Simulation summary

Calculations on the Pt interstitial in 4H-silicon carbide (4H structure, charge-neutral) with HSE06 (remark: from a small supercell, whose images affect the defect strongly) yield an on-site force constant of Pt (softest direction) of 13.6 eV/Å², an on-site force constant of Pt (intermediate direction) of 32.6 eV/Å² and an on-site force constant of Pt (stiffest direction) of 51.2 eV/Å².
With r2SCAN+rVV10, we obtain for the band of the bend of OH bonded to Si (mixed with the motion of the slab's own bonds; the 3rd highest in wavenumber of 3 such; one mode per cell) at the reacting site before the step O-H* + SiMe3(OEt) → O-SiMe2(OEt)* + CH4 on amorphous SiO$_2$ surface model (OH coverage = 4.1 nm⁻²) (lateral cell size 1.5 nm²) (remark: such values missed their lab check in r2SCAN+rVV10; one small patch, and a learned potential made the glass; less sure, as it couples to atoms that were held) a harmonic wavenumber of 832 cm-1.
With r2SCAN+rVV10 on rescaled rev-vdW-DF2 geometries, we obtain for Si-terminated C49-TiSi$_2$(021) with subsurface interstitial N (axes a < c < b, the most weakly bound atom of an adsorbed layer of 4.9 N atoms/nm² (4 per cell), with the others left on the surface, most stable site up to 2.37 Å deep) (remark: the same calculation in rev-vdW-DF2 missed its lab check on pure metals; the real surface would probably be partly covered by its own adatoms) an energy relative to N on the surface of 0.88 eV.
Calculations on the reaction CHCHCCHCCH* + O* → CHCCHCCHC* + OH* on Rh(100) with rev-vdW-DF2 (remark: not checked against measurements) yield a reaction energy (each species adsorbed separately) of 0.00 eV.
Calculations on AlI$_3$(ads) on (Al,Ni)-terminated NiAl(110) with PF$_3$(ads) already present at 3.2 nm⁻² (simulation cell of 0.94 nm² in the surface plane) with optB88-vdW//rev-vdW-DF2 (remark: the same calculation in rev-vdW-DF2 missed its lab check on clean surfaces; it may split as it lands) yield an adsorption energy (negative if bound) of -1.33 eV and a change in adsorption energy from the clean surface (positive if weaker) of 0.74 eV.
Calculations on an O vacancy holding one H (charge 0; as H on metal; the missing O was bonded to 1 Ga and 3 Zn; nearest metals Zn at 1.6 Å, Ga at 1.9 Å, Zn at 2.3 Å, Zn at 2.3 Å and Ga at 3.2 Å) in amorphous Ga-Zn oxide (Ga:Zn = 1:5) with HSE06 on r2SCAN geometries (remark: not checked against measurements; a learned potential made the glass; it may ionize in a larger cell; this form is never the stable one in HSE06) yield a standard deviation of the whole ESR pattern from In, Ga and H hyperfine splittings of 114.2 mT, a standard deviation of the whole ESR pattern from In, Ga and H hyperfine splittings (without the nucleus that adds most) of 4.0 mT and a participation ratio of the spin (as a share of a cell of about 150 atoms) of 0.033.
With r2SCAN+rVV10, we obtain for the reaction Si-O + H2S → Si-SH + H-O of one molecule with one Si-O bond in amorphous SiO$_2$ with one OH group per six Si atoms (Si$_{36}$O$_{75}$H$_6$ model) (at a representative 1.59 Å Si–O bond, attacked Si coordinated by 4 O, leaving O by 2 Si, Si–O–Si angle 172°, before adsorption of the molecule) (remark: the glass is a bond-switching model) a Bader charge of the attacked Si of 3.27 e and a Bader charge of the leaving O of -1.64 e.
With HISS, we obtain for interstitial O near the interface of SiO$_2$ with the polar 4H-SiC faces, (0001) and (000-1) (0.3 Å into the 4H-SiC from interface 1, the Si face, (0001), of 4H-SiC against SiO2, bonded to 1 C + 1 Si at charge 0, bonded to 4 Si at charge -2, Fermi level at the VBM of 4H-SiC, against O2 molecules) (remark: one site in one model; its depth differs with its charge; not checked against measurements) a formation energy (charge -1) of 5.80 eV and a formation energy (charge -2) of 7.10 eV.
With PBEsol on HSE06 geometries, we obtain for Li on Ga's site in beta-Ga2O3 in C2/m (charge +1, spin 3/2, on the Ga site with 4 O at a mean 1.84 Å, about Cs symmetry, nucleus: O with 3 Ga at 1.85 to 2.01 Å, 4.91 Å from the atom with the most spin, mean of 2 alike) (remark: the ground state is unsure) an isotropic ¹⁷O hyperfine coupling a of -9.15 MHz, an axial ¹⁷O hyperfine coupling b (A∥ = a + 2b) of -11.0 MHz, a quadrupole coupling eQVzz/h of ¹⁷O of 2.07 MHz and a net spin on the atom (in its Voronoi cell) of 0.204 electrons.
Calculations on N at the Σ19 (116)[1$\bar{1}$0] symmetric tilt grain boundary in bcc W (preferred interstitial site, areal solute density 1/0.62 nm⁻²) with r²SCAN (remark: this method missed its lab check) yield a segregation energy from an interstitial site in bulk W (negative if bound) of -2.78 eV.
Calculations on the O knock-on in IGZO (Ga/Zn-ordered layered cell with b shortest and c longest, coordinated by 2 Ga and 2 Zn, 182-atom cell, 0 K, kick direction [1 -0.3 -0.75], 42° off the closest bond direction, missing the O atom 2.6 Å downrange by 0.3 Å, one MD trajectory at 24.8 eV recoil energy) with RPBE on r2SCAN geometries (remark: not checked against measurements; may be off, as a trajectory didn't conserve energy well; may depend on the k-points and the cell's size) yield a potential energy over the perfect crystal's (at the trajectory's highest frame) of 15.66 eV.
With r2SCAN+rVV10, we obtain for NH2 adsorbed on bare RuO2(110) (coverage 0.85 per nm², intact) (remark: the slab's magnetism is unchecked; the slab's magnetism is probably much exaggerated) a net Bader charge on the adsorbate of -0.16 e, a work function change on adsorption of -0.34 eV and a magnitude of the adsorbate's Hirshfeld spin moment of 0.04 μB.
With rev-vdW-DF2, we obtain for the reaction Ir(C2H4)2(Cp)* → Ir(C2H4)(Cp)* + C2H4* on Ir(211) precovered with 7.7 NH per nm² (simulation cell of 1.82 nm² in the surface plane) (remark: this method missed its lab check on clean surfaces' barriers; the barrier may be too high, as the path starts above the reactants' lowest state; DFT didn't follow the whole path) an energy of the transition state relative to the gas-phase reactant of -0.57 eV.
Calculations on the tetragonal (P42/nmc) phase of Hf$_{0.5}$Zr$_{0.5}$O$_2$ doped with Pr on 18.8% of cation sites, with 4.69% of the O sites vacant for charge compensation (relaxed lattice parameters and positions (zero stress), one Hf$_{13}$Zr$_{13}$Pr$_6$O$_{61}$ SQS, no configurational averaging) with HSE06 on r2SCAN+rVV10 geometries (remark: the same calculation in r2SCAN+rVV10 missed its lab check; the polar phase is strongly distorted; the tetragonal cell is distorted, and is tetragonal only on average; nearer to cubic than to tetragonal) yield an energy relative to the polar Pca21 phase of -49.0 meV per formula unit.
With TASK, we obtain for Ga on Si's site near the interface of SiO2 on the polar faces of Al0.25Ga0.75N (2.0 Å into the amorphous SiO2 from interface 2, the N face, (000-1), of Al0.25Ga0.75N against SiO2, at a site bonded to 1 N + 3 O) (remark: one site in one model; the same calculation in HSE06 missed its lab check) a transition level above valence band of Al0.25Ga0.75N (0/-1) of 0.79 eV.
With RPBE on rescaled r2SCAN geometries, we obtain for a free-standing 0.24 nm thick (110) film of ScAl in Pm-3m (1 atomic layer, 300 K, current along [1-10]) (remark: not checked against measurements; the relaxation wasn't fully converged) a ballistic conductance per width of 1.83 G₀/nm, a ballistic conductance per cross-sectional area of 0.588 ×10¹⁵ S/m², a ratio to the bulk's ballistic conductance per area of 1.52, a ratio to the bulk's conductivity (at the same constant relaxation time) of 0.869 and a share of the ballistic conductance in the majority spin channel of 60 %.
Calculations on a Ga atom (bonded to 4 O at 1.81 to 1.89 Å) (the lower in coupling of 2 such) in amorphous Ga-Zn-O with Ga:Zn = 1:1 (melt-quench model no. 5, without defects) with LAK on r2SCAN geometries (remark: such values missed their lab check; a learned potential made the glass) yield a quadrupole coupling C_Q of ⁷¹Ga of -14.6 MHz.
With r2SCAN+rVV10, we obtain for a C atom (in C4H13N2Si; bonded to 3 H and N; one of 4 alike) of the adsorbed product of the step O-H* + SiH(NMe2)3 → O-SiH(NMe2)2* + HNMe2 on hydroxylated ($\bar{1}$11) surface of monoclinic HfO$_2$ (2.3 terminal OH/nm², 2.3 bridging OH/nm², 2.3 H$_2$O/nm²) (adsorption density 0.76 nm⁻²) (remark: the product may have lower forms) a shortest bond length C-H of 1.09 Å, a longest bond length C-H of 1.10 Å, a bond length C-N of 1.48 Å and a height above the adsorbate-free surface's top heavy atom of 1.2 Å.
Calculations on the surface reaction cyclo[CH$_2$CHCHCH$_2$CHCHCHCH]ad → cyclo[CCH$_2$CHCHCHCHCH$_2$CH]ad + Had on Al/Cu-terminated θ-CuAl$_2$(101) with harmonic transition-state theory on r2SCAN+rVV10//rev-vdW-DF2 (remark: the same calculation in rev-vdW-DF2 missed its lab check on barriers; the surface itself rearranges) yield a log10 of the forward rate constant in s⁻¹ (200 °C) of 2.5, a log10 of the forward rate constant in s⁻¹ (300 °C) of 4.3, a log10 of the forward rate constant in s⁻¹ (400 °C) of 5.6 and a log10 of the backward rate constant in s⁻¹ (300 °C, per site at unit coverages) of 2.4.
Calculations on a Zn atom (bonded to 4 O; 2.64 Å from the defect) at interstitial H (charge -1; as a hydroxyl; nearest metals Zn at 2.5 Å, In at 2.5 Å, Zn at 2.5 Å, Zn at 2.6 Å and In at 2.7 Å) in amorphous phase of In-Ga-Zn-O with 2:1:3 cation stoichiometry with r²SCAN (remark: not checked against measurements; a learned potential made the glass; it may ionize in a larger cell; metals trap two of the electrons, and in HSE06 such forms are almost never as stable as charge +1; without the cell's charged background, about 0.2 eV higher per unit of positive charge; with the core hole its sign may differ) yield an initial-state Zn 1s binding-energy shift (relative to its element's mean in the defect-free film) of -0.03 eV and an initial-state Zn 1s binding-energy shift (relative to the same atom without the defect) of 0.20 eV.
With r²SCAN, we obtain for Co substituting for Sr in tausonite (strontium titanate) (remark: this charge state isn't settled) a Bader charge of the Co atom (defect charge +2) of 1.62 e and a Bader charge of the Co atom (defect charge +1) of 1.43 e.
Calculations on an O atom (bonded to 1 In and 2 Ga; 3.82 Å from the defect) at interstitial H (charge -1; as a hydroxyl; nearest metals Ga at 2.5 Å, In at 2.7 Å, Ga at 2.7 Å, In at 2.9 Å and Ga at 3.1 Å) in amorphous phase of In-Ga-Zn-O with 3:1:1 cation stoichiometry with r²SCAN (remark: not checked against measurements; a learned potential made the glass; it may ionize in a larger cell; metals trap two of the electrons, and in HSE06 such forms are almost never as stable as charge +1; includes a lasting rearrangement of the glass; without the cell's charged background, about 0.2 eV higher per unit of positive charge; with the core hole its sign may differ) yield an initial-state O 1s binding-energy shift (relative to its element's mean in the defect-free film) of -0.56 eV and an initial-state O 1s binding-energy shift (relative to the same atom without the defect) of -0.15 eV.
Calculations on Li on Pb's site in tetragonal PbTiO3 in P4mm with r2SCAN with HSE06 band edges + a hydrogenic model with r2SCAN's band mass (remark: the host's gap is unsure; this method missed its lab check) yield a transition level above valence band (0/-1) of 0.01 eV and a transition level below conduction band (0/-1) of 3.05 eV.
Calculations on the gas-phase dissociative ionization e⁻ + P(OH)(OiPr)2 → P(OH)(OiPr) + OiPr⁺ (rearranged) + 2 e⁻ with ωB97M-V//ωB97X-D3(BJ) (remark: not checked against measurements) yield a thermochemical threshold energy at 0 K of 9.64 eV.